Simulation summary

RuCl(CO)3* dissociation to RuCl(CO)2* + CO* on RuAl(100)-Al
functional: harmonic transition-state theory on rev-vdW-DF2
remark: this method missed its lab check on barriers; the saddle has no imaginary mode on a rigid slab
log10 of the forward rate constant in s⁻¹ (200 °C): 7.2
log10 of the forward rate constant in s⁻¹ (300 °C): 8.2
log10 of the forward rate constant in s⁻¹ (400 °C): 8.9
log10 of the backward rate constant in s⁻¹ (300 °C, per site at unit coverages): 6.4

clean Rh(111) surface, surface Rh atom (bonded to H and 9 Rh; level with the adsorbate-free surface's top heavy atom; one of 6 alike) beside reacted AsH3 (split into As (on Rh) and 3 × H (on Rh)), coverage 1.01 × 10¹⁴ cm⁻²
functional: r2SCAN ΔSCF on r2SCAN+rVV10 geometries
remark: its lab check passed, but had no case like this; other products may be lower
core-level Rh 3d5/2 binding energy (from the Fermi level, calibrated to one measured line): 306.83 eV
core-level Rh 3d5/2 binding-energy shift (relative to the substrate's own line): -0.39 eV
initial-state part of the Rh 3d5/2 shift (relative to the substrate's own line): -0.44 eV
final-state (screening) part of the Rh 3d5/2 shift (relative to the substrate's own line): 0.05 eV

the gas-phase dissociative electron attachment e⁻ + InCl2(OEt) → InCl(OEt)⁻ + Cl
functional: PBE0-D3(BJ)//ωB97X-D3(BJ)
remark: not checked against measurements
thermochemical threshold energy at 0 K: 0.76 eV

clean Ru(0001) surface, reaction Hf(NMe2)4 → Hf(NMe2)3* + NMe2* (Hf(NMe2)4 = tetrakis(dimethylamido)hafnium) at a full inhibitor layer of C6H6 (bound by C6H6 → C6H6*; 2.5 per nm²), less one molecule per cell,, 1.57 nm² slab cell, gas phase at 10 Pa
functional: transition-state theory on rev-vdW-DF2//r2SCAN+rVV10
remark: not checked against measurements; the inhibitors move aside, over an unknown barrier; the product can fall back, so it assumes a further step that takes 1 s; with estimated vibrations
log10 of the net rate per site in s⁻¹, ignoring competing reactions (150 °C): -9.7
log10 of the net rate per site in s⁻¹, ignoring competing reactions (250 °C): -11.7
log10 of the net rate per site in s⁻¹, ignoring competing reactions (350 °C): -13.0

gaseous In(dmp), name: (3-dimethylaminopropyl)indium
functional: binary-encounter-Bethe (BEB) theory on Hartree-Fock orbitals with an ωB97M-V threshold
remark: not checked against measurements
total electron-impact ionization cross section at 50 eV: 19.0 Å²
total electron-impact ionization cross section at 70 eV: 20.0 Å²
total electron-impact ionization cross section at 100 eV: 19.4 Å²
total electron-impact ionization cross section at 200 eV: 15.5 Å²
total electron-impact ionization cross section at 500 eV: 9.18 Å²
total electron-impact ionization cross section at 1000 eV: 5.61 Å²

amorphous SiO2 surface at a coverage of 4.1 OH per nm², N atom (in a molecule with no bond to the surface; bonded to 2 C and Si) of intact adsorbed SiH(NMe2)3, coverage 0.69 × 10¹⁴ cm⁻²
functional: r2SCAN ΔSCF on r2SCAN+rVV10 geometries
remark: its lab check passed, but had no case like this; one small patch, and a learned potential made the glass; the surface is metastable, as it has a lower form
core-level N 1s binding energy (from the vacuum level of the adsorbate-free surface, calibrated to one measured line): 403.99 eV

W on Al's site in a stack of amorphous Al2O3 between W(110) electrodes with 6.2 more O per nm², site 2.4 Å from the electrode's outer plane (interface 1), 4 O neighbours, 8.8×10¹³ /cm²
functional: HSE
remark: one site in one model; includes another atom's leaving its site; a hybrid's energy for a metal is a doubtful reference; not checked against measurements
formation energy at the electrode's Fermi level (against bcc W and fcc Al): 5.57 eV

gaseous NbCl, name: niobium monochloride
functional: ωB97M-V without VV10//ωB97X-D3(BJ)
remark: not checked against measurements
mean static electronic polarizability: 13.4 Å³